Simulation summary

Compound & Functional & Remark & Result \\
\hline
rock-salt TbAs(100) on tetragonal SnO(001) & r²SCAN+rVV10 & this method failed a lab check: work of separation & ideal work of separation 0.40 J/m2 \\
a-Al₀.₇Ga₀.₃O₁.₅ gate dielectric on GaN & r²SCAN with hybrid band edges & a learned potential made the glass; this method failed a lab check: barrier for electrons & E_c(insulator) - E_c(semiconductor) 1.744 eV \\
tetragonal InGaAs₂(001) [zincblende (100)] grown on chalcopyrite CuAlTe₂(001), lattice match 4 & r²SCAN+rVV10 & not checked against measurements & E_v(film) - E_v(substrate) -0.50 eV; E_c(film) - E_c(substrate) -1.82 eV \\
hexagonal Si₃N₄(0001) grown on orthorhombic AgCuS(001) & r²SCAN+rVV10 with HSE06 band edges & - & E_v(film) - E_v(substrate) -0.42 eV; E_c(film) - E_c(substrate) 4.24 eV \\